HfZrZn [I4mm] was studied in r²SCAN, where its imaginary dielectric function ε2 (interband only) at 3 eV equals 17 and its imaginary dielectric function ε2 (interband only) at 5 eV equals 9.9. ZrFeCo [#74] was studied in r²SCAN, where its imaginary dielectric function ε2 (interband only) at 3 eV equals 19 and its imaginary dielectric function ε2 (interband only) at 5 eV equals 8.6. Within r²SCAN, Sc3Cu2Zn3 [P-62m] is found to have an imaginary dielectric function ε2 (interband only) at 0.5 eV of 91, an imaginary dielectric function ε2 (interband only) at 0.75 eV of 57, an imaginary dielectric function ε2 (interband only) at 1 eV of 32, an imaginary dielectric function ε2 (interband only) at 1.25 eV of 16, an imaginary dielectric function ε2 (interband only) at 1.5 eV of 19 and an imaginary dielectric function ε2 (interband only) at 2 eV of 15. Zn3Ga4Al [#166] was studied in r²SCAN, where its imaginary dielectric function ε2 (interband only) at 3 eV equals 6.8 and its imaginary dielectric function ε2 (interband only) at 5 eV equals 1.3. La6As3P2S [C2/m] was studied in r2SCAN+rVV10, where its imaginary dielectric function ε2 (interband only) at 0.5 eV equals 0.45, its imaginary dielectric function ε2 (interband only) at 0.75 eV equals 0.18, its imaginary dielectric function ε2 (interband only) at 1 eV equals 0.18, its imaginary dielectric function ε2 (interband only) at 1.25 eV equals 1.2, its imaginary dielectric function ε2 (interband only) at 1.5 eV equals 4.1 and its imaginary dielectric function ε2 (interband only) at 2 eV equals 7.3. Within r2SCAN+rVV10, AuGaTe2 [#72] is found to have an imaginary dielectric function ε2 (interband only) at 3 eV of 12 and an imaginary dielectric function ε2 (interband only) at 5 eV of 10. Co5Al3 [#65] was studied in r²SCAN, where its imaginary dielectric function ε2 (interband only) at 3 eV equals 11 and its imaginary dielectric function ε2 (interband only) at 5 eV equals 7.2. La2Pt2Ga [#65] was studied in r²SCAN, where its imaginary dielectric function ε2 (interband only) at 3 eV equals 12 and its imaginary dielectric function ε2 (interband only) at 5 eV equals 8.3. Within r²SCAN, Cu2Au6Zn [#136] is found to have an imaginary dielectric function ε2 (interband only) at 0.5 eV of 80, an imaginary dielectric function ε2 (interband only) at 0.75 eV of 31, an imaginary dielectric function ε2 (interband only) at 1 eV of 14, an imaginary dielectric function ε2 (interband only) at 1.25 eV of 8.0, an imaginary dielectric function ε2 (interband only) at 1.5 eV of 5.2 and an imaginary dielectric function ε2 (interband only) at 2 eV of 4.4. Within r2SCAN+rVV10, TiSbS4 [#12] is found to have an imaginary dielectric function ε2 (interband only) at 3 eV of 4.4 and an imaginary dielectric function ε2 (interband only) at 5 eV of 13. Within r²SCAN, Ag3InGa2 [#59] is found to have an imaginary dielectric function ε2 (interband only) at 0.5 eV of 83, an imaginary dielectric function ε2 (interband only) at 0.75 eV of 62, an imaginary dielectric function ε2 (interband only) at 1 eV of 49, an imaginary dielectric function ε2 (interband only) at 1.25 eV of 39, an imaginary dielectric function ε2 (interband only) at 1.5 eV of 31 and an imaginary dielectric function ε2 (interband only) at 2 eV of 24. La2PdZn4Al3 [#115] was studied in r²SCAN, where its imaginary dielectric function ε2 (interband only) at 0.5 eV equals 84, its imaginary dielectric function ε2 (interband only) at 0.75 eV equals 45, its imaginary dielectric function ε2 (interband only) at 1 eV equals 31, its imaginary dielectric function ε2 (interband only) at 1.25 eV equals 30, its imaginary dielectric function ε2 (interband only) at 1.5 eV equals 29 and its imaginary dielectric function ε2 (interband only) at 2 eV equals 20. Co7Ni [Fm-3m] was studied in r²SCAN, where its imaginary dielectric function ε2 (interband only) at 0.5 eV equals 75, its imaginary dielectric function ε2 (interband only) at 0.75 eV equals 45, its imaginary dielectric function ε2 (interband only) at 1 eV equals 30, its imaginary dielectric function ε2 (interband only) at 1.25 eV equals 24, its imaginary dielectric function ε2 (interband only) at 1.5 eV equals 18 and its imaginary dielectric function ε2 (interband only) at 2 eV equals 19. Sr3Pd7B2 [#166] was studied in r²SCAN, where its imaginary dielectric function ε2 (interband only) at 3 eV equals 9.6 and its imaginary dielectric function ε2 (interband only) at 5 eV equals 5.5. Ba2MgGa7 [P-4m2] was studied in r²SCAN, where its imaginary dielectric function ε2 (interband only) at 0.5 eV equals 62, its imaginary dielectric function ε2 (interband only) at 0.75 eV equals 38, its imaginary dielectric function ε2 (interband only) at 1 eV equals 28, its imaginary dielectric function ε2 (interband only) at 1.25 eV equals 26, its imaginary dielectric function ε2 (interband only) at 1.5 eV equals 23 and its imaginary dielectric function ε2 (interband only) at 2 eV equals 28. Y2PtAg [#26] was studied in r²SCAN, where its imaginary dielectric function ε2 (interband only) at 0.5 eV equals 78, its imaginary dielectric function ε2 (interband only) at 0.75 eV equals 55, its imaginary dielectric function ε2 (interband only) at 1 eV equals 38, its imaginary dielectric function ε2 (interband only) at 1.25 eV equals 26, its imaginary dielectric function ε2 (interband only) at 1.5 eV equals 18 and its imaginary dielectric function ε2 (interband only) at 2 eV equals 12. Within r²SCAN, Hf6NbSn2 [#189] is found to have an imaginary dielectric function ε2 (interband only) at 0.5 eV of 76, an imaginary dielectric function ε2 (interband only) at 0.75 eV of 49, an imaginary dielectric function ε2 (interband only) at 1 eV of 43, an imaginary dielectric function ε2 (interband only) at 1.25 eV of 35, an imaginary dielectric function ε2 (interband only) at 1.5 eV of 28 and an imaginary dielectric function ε2 (interband only) at 2 eV of 23. Rh7SnBi2Te2 [#12] was studied in r²SCAN, where its imaginary dielectric function ε2 (interband only) at 0.5 eV equals 54, its imaginary dielectric function ε2 (interband only) at 0.75 eV equals 46, its imaginary dielectric function ε2 (interband only) at 1 eV equals 39, its imaginary dielectric function ε2 (interband only) at 1.25 eV equals 33, its imaginary dielectric function ε2 (interband only) at 1.5 eV equals 35 and its imaginary dielectric function ε2 (interband only) at 2 eV equals 26. Ta3NbOs2 [#65] was studied in r²SCAN, where its imaginary dielectric function ε2 (interband only) at 3 eV equals 25 and its imaginary dielectric function ε2 (interband only) at 5 eV equals 15. Ba3In3Sn8 [#71] was studied in r²SCAN, where its imaginary dielectric function ε2 (interband only) at 3 eV equals 15 and its imaginary dielectric function ε2 (interband only) at 5 eV equals 4.2. Within r²SCAN, CaZn2Ge2 [#12] is found to have an imaginary dielectric function ε2 (interband only) at 3 eV of 23 and an imaginary dielectric function ε2 (interband only) at 5 eV of 7.5. BaAg3Zn [P63/mmc] was studied in r²SCAN, where its imaginary dielectric function ε2 (interband only) at 0.5 eV equals 49, its imaginary dielectric function ε2 (interband only) at 0.75 eV equals 41, its imaginary dielectric function ε2 (interband only) at 1 eV equals 33, its imaginary dielectric function ε2 (interband only) at 1.25 eV equals 21, its imaginary dielectric function ε2 (interband only) at 1.5 eV equals 18 and its imaginary dielectric function ε2 (interband only) at 2 eV equals 15. Rh5Zn [P4/mmm] was studied in r²SCAN, where its imaginary dielectric function ε2 (interband only) at 3 eV equals 17 and its imaginary dielectric function ε2 (interband only) at 5 eV equals 4.7. Within r²SCAN, CaPt3O4 [Pm-3n] is found to have an imaginary dielectric function ε2 (interband only) at 0.5 eV of 25, an imaginary dielectric function ε2 (interband only) at 0.75 eV of 12, an imaginary dielectric function ε2 (interband only) at 1 eV of 25, an imaginary dielectric function ε2 (interband only) at 1.25 eV of 13, an imaginary dielectric function ε2 (interband only) at 1.5 eV of 12 and an imaginary dielectric function ε2 (interband only) at 2 eV of 10. Y4GeAs2Se [#10] was studied in r²SCAN, where its imaginary dielectric function ε2 (interband only) at 0.5 eV equals 19, its imaginary dielectric function ε2 (interband only) at 0.75 eV equals 16, its imaginary dielectric function ε2 (interband only) at 1 eV equals 12, its imaginary dielectric function ε2 (interband only) at 1.25 eV equals 11, its imaginary dielectric function ε2 (interband only) at 1.5 eV equals 9.8 and its imaginary dielectric function ε2 (interband only) at 2 eV equals 9.1. Y2MgCu9 [#166] was studied in r²SCAN, where its imaginary dielectric function ε2 (interband only) at 3 eV equals 9.6 and its imaginary dielectric function ε2 (interband only) at 5 eV equals 6.1. Au2Zn2Ga [#59] was studied in r²SCAN, where its imaginary dielectric function ε2 (interband only) at 0.5 eV equals 88, its imaginary dielectric function ε2 (interband only) at 0.75 eV equals 54, its imaginary dielectric function ε2 (interband only) at 1 eV equals 41, its imaginary dielectric function ε2 (interband only) at 1.25 eV equals 25, its imaginary dielectric function ε2 (interband only) at 1.5 eV equals 17 and its imaginary dielectric function ε2 (interband only) at 2 eV equals 9.8. Within r²SCAN, LaSi10 [P63/mmc] is found to have an imaginary dielectric function ε2 (interband only) at 0.5 eV of 94, an imaginary dielectric function ε2 (interband only) at 0.75 eV of 67, an imaginary dielectric function ε2 (interband only) at 1 eV of 41, an imaginary dielectric function ε2 (interband only) at 1.25 eV of 44, an imaginary dielectric function ε2 (interband only) at 1.5 eV of 44 and an imaginary dielectric function ε2 (interband only) at 2 eV of 41. Ti2V2W3 [#166] was studied in r²SCAN, where its imaginary dielectric function ε2 (interband only) at 3 eV equals 19 and its imaginary dielectric function ε2 (interband only) at 5 eV equals 17. ScPd6Ga [Cmmm] was studied in r²SCAN, where its imaginary dielectric function ε2 (interband only) at 3 eV equals 16 and its imaginary dielectric function ε2 (interband only) at 5 eV equals 6.8. Within r²SCAN, Ta2Pd8Al [#71] is found to have an imaginary dielectric function ε2 (interband only) at 3 eV of 24 and an imaginary dielectric function ε2 (interband only) at 5 eV of 8.0. Within r²SCAN, Mg2PdGa6 [#12] is found to have an imaginary dielectric function ε2 (interband only) at 3 eV of 14 and an imaginary dielectric function ε2 (interband only) at 5 eV of 4.5.